DFT results

compound, functional, remark, dissociation energy at 0 K [eV]
the gas-phase dissociation BMe2(NCO)⁺ → BMe2 + NCO⁺, ωB97M-V//ωB97X-D3(BJ), not checked against measurements, 7.65
the gas-phase dissociation RhF(CO)3⁺ → Rh(CO)3⁺ + F, ωB97M-V//ωB97X-D3(BJ), not checked against measurements, 2.68
the gas-phase dissociation AsH(CF3)⁻ → As(CF3)⁻ + H, ωB97M-V//ωB97X-D3(BJ), not checked against measurements, 3.10
SiCl₂(NSi₂H₆)⁺ + Cl dissociation pathway of isolated SiCl₃(NSi₂H₆)⁺, ωB97M-V//ωB97X-D3(BJ), not checked against measurements, 2.09